[RPBE at r2SCAN's lattice] 4H-carborundum, nitrogen at the carbon position (NC), 4H structure, net charge +1, C3v-symmetric geometry: ⟨d(N–Si)⟩ over 4 Si neighbors of the defect N = 1.910 Å
[DFT-r2SCAN] elemental silicon-I, substitutional nitrogen dopant (NSi), defect with full tetrahedral symmetry, q = +1: mean bond length d_N–Si from the defect N to its 4 nearest Si atoms (64-atom host supercell, 1×1×1 k-mesh) = 2.044 Å, total spin magnetic moment = 0 Bohr magnetons